DFT results

| compound | symmetry | functional | result |
|---|---|---|---|
| CdCON2H4Cl2 | P-1 | r²SCAN+rVV10 | Cd 4d PDOS per atom integrated over occupied states 10; normalized first moment of the occupied Cd 4d projected density of states about the VBM -6.67 eV; C 2p PDOS per atom integrated over occupied states 1.6; normalized first moment of the occupied C 2p projected density of states about the VBM -5.72 eV; O 2p PDOS per atom integrated over occupied states 4.8; normalized first moment of the occupied O 2p projected density of states about the VBM -2.67 eV |
| CaRuAl4Si2 | #123 | r²SCAN | Ru 4d PDOS per atom integrated over occupied states 7.9; barycentre of the filled part of the Ru 4d band referenced to the Fermi energy -2.41 eV; Al 3p PDOS per atom integrated over occupied states 2.0; barycentre of the filled part of the Al 3p band referenced to the Fermi energy -3.96 eV; Si 3p PDOS per atom integrated over occupied states 3.3; barycentre of the filled part of the Si 3p band referenced to the Fermi energy -3.45 eV |